According to DFT (r2SCAN), AgCu2PTe4 (Aem2) has a ρ of 5.961 g/cm³, a mean nearest-neighbor separation of 2.567 angstrom, an a of 8.346 angstrom, a cell length b of 9.114 angstrom and a unit-cell parameter c of 11.37 angstrom.

According to hybrid DFT (HSE06), ZnMg2S3 (P3m1) has a ρ of 2.679 g/cm³, a mean nearest-neighbor separation of 2.396 angstrom, an a of 3.942 angstrom, a unit-cell parameter c of 9.677 angstrom and a mean distance d_avg of the 4 nearest atoms from the Zn site of 2.383 angstrom.

According to hybrid DFT (HSE06), tetragonal Al4BAs5 (I-4m2) has a ρ of 3.921 g/cm³, a mean nearest-neighbor separation of 2.367 angstrom, an a of 3.860 angstrom, a unit-cell parameter c of 28.04 angstrom and a mean distance d_avg of the 4 nearest atoms from the As site of 2.389 angstrom.

At the DFT (r2SCAN) level, hexagonal YAu3Si2 (P6/mmm) shows a ρ of 10.89 g/cm³, a mean nearest-neighbor separation of 2.694 angstrom, an a of 5.748 angstrom, a unit-cell parameter c of 3.923 angstrom and a mean distance d_avg of the 4 nearest atoms from the Au site of 2.569 angstrom.

At the r2SCAN+rVV10 level, Sb4O3 (R-3m) shows a ρ of 6.396 g/cm³, a mean nearest-neighbor separation of 2.462 angstrom, an a of 3.614 angstrom, a unit-cell parameter c of 36.84 angstrom and an avg. 1NN shell distance (O site) of 2.397 angstrom.

At the hybrid DFT (HSE06) level, trigonal Zn2BeCd3Se6 (P3m1) shows a ρ of 5.274 g/cm³, a mean nearest-neighbor separation of 2.481 angstrom, an a of 4.109 angstrom, a unit-cell parameter c of 20.48 angstrom and a mean distance d_avg of the 4 nearest atoms from the Zn site of 2.490 angstrom.

As measured, Nb2N (phase not stated) has a density of 8.31 g/cm³ (X-ray). According to DFT (r2SCAN), tetragonal Nb2N (niobium subnitride) (I41/amd) has a ρ of 8.314 g/cm³, a mean nearest-neighbor separation of 2.157 angstrom, an a of 4.414 angstrom, a unit-cell parameter c of 8.194 angstrom and a mean distance d_avg of the 3 nearest atoms from the Nb site of 2.192 angstrom.

At the DFT (r2SCAN) level, orthorhombic Hf3TaAu8 (Immm) shows a ρ of 17.68 g/cm³, a mean nearest-neighbor separation of 2.732 angstrom, an a of 4.663 angstrom, a cell length b of 8.099 angstrom, a unit-cell parameter c of 11.40 angstrom and a mean distance d_avg of the 14 nearest atoms from the Hf site of 3.028 angstrom.

At the DFT-PBEsol level, KScSSe (R3m) shows a ρ of 3.404 g/cm³, a mean nearest-neighbor separation of 2.761 angstrom, an a of 3.864 angstrom, a unit-cell parameter c of 22.08 angstrom and a mean distance d_avg of the 6 nearest atoms from the Sc site of 2.655 angstrom.

According to DFT (r2SCAN), tetragonal Zr8Rh (I4/mmm) has a ρ of 7.111 g/cm³, a mean nearest-neighbor separation of 2.966 angstrom, an a of 10.85 angstrom, a unit-cell parameter c of 3.304 angstrom and a mean distance d_avg of the 14 nearest atoms from the Zr site of 3.257 angstrom.

At the DFT (r2SCAN) level, tetragonal Mo4Ir (I4/m) shows a ρ of 12.43 g/cm³, a mean nearest-neighbor separation of 2.660 angstrom, an a of 6.936 angstrom, a unit-cell parameter c of 3.200 angstrom and a mean distance d_avg of the 14 nearest atoms from the Ir site of 2.902 angstrom.

At the DFT (r2SCAN) level, rhombohedral Co2Sn3 (R-3c) shows a ρ of 8.217 g/cm³, a mean nearest-neighbor separation of 2.527 angstrom, an a of 6.187 angstrom, a unit-cell parameter c of 17.33 angstrom and a shortest interatomic distance involving Sn of 2.527 angstrom.

At the r2SCAN+D3(BJ) level, GeCl3F3Si (C2/m) shows a ρ of 2.375 g/cm³, a mean nearest-neighbor separation of 1.866 angstrom, an a of 12.95 angstrom, a cell length b of 9.472 angstrom, a unit-cell parameter c of 6.040 angstrom and an angle between the a and c axes of the conventional cell of 94.69 °.

According to hybrid DFT (HSE06), Ba2PH (P4/nmm) has a ρ of 4.646 g/cm³, a mean nearest-neighbor separation of 2.726 angstrom, an a of 4.917 angstrom, a unit-cell parameter c of 9.068 angstrom and a mean distance d_avg of the 14 nearest atoms from the P site of 3.581 angstrom.

According to DFT (r2SCAN), triclinic TaNbPt14 (P-1) has a ρ of 20.17 g/cm³, a mean nearest-neighbor separation of 2.752 angstrom, an a of 4.861 angstrom, a cell length b of 7.369 angstrom, a unit-cell parameter c of 7.413 angstrom and a mean distance d_avg of the 12 nearest atoms from the Ta site of 2.776 angstrom.

According to DFT (r2SCAN), trigonal Pt2Tl3 (P-3m1) has a ρ of 14.92 g/cm³, a mean nearest-neighbor separation of 2.805 angstrom, an a of 4.794 angstrom, a unit-cell parameter c of 5.608 angstrom and an avg. 1NN shell distance (Tl site) of 3.081 angstrom.

At the DFT-PBEsol level, trigonal Ni2PdCuIn2 (P3m1) shows a ρ of 9.959 g/cm³, a mean nearest-neighbor separation of 2.599 angstrom, an a of 4.311 angstrom, a unit-cell parameter c of 5.355 angstrom and a mean distance d_avg of the 14 nearest atoms from the Pd site of 2.835 angstrom.

At the DFT (r2SCAN) level, tetragonal IrNi6Ag (P4/mmm) shows a ρ of 11.37 g/cm³, a mean nearest-neighbor separation of 2.532 angstrom, an a of 3.632 angstrom, a unit-cell parameter c of 7.223 angstrom and a mean distance d_avg of the 12 nearest atoms from the Ag site of 2.592 angstrom.

At the DFT (r2SCAN) level, trigonal TlCoCrO6 (P312) shows a ρ of 7.008 g/cm³, an a of 4.898 angstrom, a unit-cell parameter c of 4.691 angstrom and a mean distance d_avg of the 6 nearest atoms from the Co site of 1.853 angstrom.

According to rev-vdW-DF2, trigonal VSnS2Se2 (P-3m1) has a ρ of 5.005 g/cm³, a mean nearest-neighbor separation of 2.547 angstrom, an a of 3.559 angstrom, a unit-cell parameter c of 11.85 angstrom and a mean distance d_avg of the 6 nearest atoms from the V site of 2.532 angstrom.

According to DFT (r2SCAN), TiV3Mn8 (P-4m2) has a ρ of 7.531 g/cm³, a mean nearest-neighbor separation of 2.430 angstrom, an a of 4.640 angstrom, a unit-cell parameter c of 6.556 angstrom and a mean distance d_avg of the 6 nearest atoms from the Mn site of 2.319 angstrom.

According to HSE06+D3, triclinic C6H10N4O (P-1) (at 1 GPa) has a ρ of 1.392 g/cm³, a mean nearest-neighbor separation of 1.116 angstrom, a min. N–1NN distance of 1.010 angstrom, a d_max from N to its first coordination shell of 1.163 angstrom and a volume strain εV of -12.13 %.

According to DFT-PBEsol, orthorhombic Pt4Cu3Ag2 (Imm2) has a ρ of 15.36 g/cm³, a mean nearest-neighbor separation of 2.627 angstrom, an a of 3.902 angstrom, a cell length b of 8.152 angstrom, a unit-cell parameter c of 8.066 angstrom and a mean distance d_avg of the 12 nearest atoms from the Pt site of 2.727 angstrom.

According to HSE06+D3, triclinic C18H16N2S4 (P-1) has a ρ of 1.419 g/cm³, a mean nearest-neighbor separation of 1.175 angstrom, an a of 6.390 angstrom, a cell length b of 8.543 angstrom, a unit-cell parameter c of 9.122 angstrom and an avg. 1NN shell distance (S site) of 1.681 angstrom.

According to rev-vdW-DF2, trigonal Nb2WS4Te2 (P3m1) has a ρ of 6.403 g/cm³, a mean nearest-neighbor separation of 2.568 angstrom, an a of 3.381 angstrom, a unit-cell parameter c of 19.73 angstrom and a mean distance d_avg of the 6 nearest atoms from the Nb site of 2.491 angstrom.

According to DFT-PBEsol, orthorhombic Fe6Co5Ni (Immm) has a ρ of 8.674 g/cm³, a mean nearest-neighbor separation of 2.417 angstrom, an a of 3.954 angstrom, a cell length b of 5.616 angstrom, a unit-cell parameter c of 11.87 angstrom and a mean distance d_avg of the 12 nearest atoms from the Co site of 2.548 angstrom.

According to DFT-PBEsol, orthorhombic VWTiHf2N5 (Imm2) has a ρ of 11.62 g/cm³, a mean nearest-neighbor separation of 2.119 angstrom, an a of 3.060 angstrom, a cell length b of 4.318 angstrom, a unit-cell parameter c of 15.35 angstrom and a mean distance d_avg of the 6 nearest atoms from the V site of 2.110 angstrom.

At the DFT-PBEsol level, cubic ZnCu7 (Fm-3m) shows a ρ of 9.143 g/cm³, a mean nearest-neighbor separation of 2.540 angstrom, an a of 7.183 angstrom and a mean distance d_avg of the 12 nearest atoms from the Zn site of 2.540 angstrom.

In experiments on unstrained AlN (hexagonal, P63mc), the density is 3.26 g/cm³ (theoretical). At the hybrid DFT (HSE06) level, B1 aluminium nitride (-1.5% uniaxial strain along [001]) shows a ρ of 4.184 g/cm³, a mean nearest-neighbor separation of 1.985 angstrom, a min. Al–1NN distance of 1.985 angstrom, a d_max from Al to its first coordination shell of 2.024 angstrom and a mean transverse strain ε_trans of 0.431 %.

According to DFT (r2SCAN), rhombohedral Pt4Ni3 (R3) (spins alternating (0001) planes) has a ρ of 16.76 g/cm³ and a mean nearest-neighbor separation of 2.611 angstrom.

According to r2SCAN+rVV10, trigonal MnPdPtO6 (P-31c) has a ρ of 7.556 g/cm³, a mean nearest-neighbor separation of 1.947 angstrom, an a of 5.225 angstrom and a unit-cell parameter c of 8.412 angstrom.

At the DFT (r2SCAN) level, tetragonal Ru2NiGe2 (I4mm) shows a ρ of 10.31 g/cm³, a mean nearest-neighbor separation of 2.499 angstrom, an a of 2.980 angstrom, a unit-cell parameter c of 14.72 angstrom and an avg. 1NN shell distance (Ge site) of 2.666 angstrom.